Calculated properties

| compound | symmetry | system | theory | E_strained − E_unstrained [meV/atom] | σ (uniaxial, tension positive) [GPa] |
|---|---|---|---|---|---|
| orthorhombic SnGeTi₂O₈ | Pmmm | uniaxial ε_[001] = +1.6%, ε⊥ = 0 | MACE-MPA-0 (machine-learned potential) | 3.262 | 5.803 |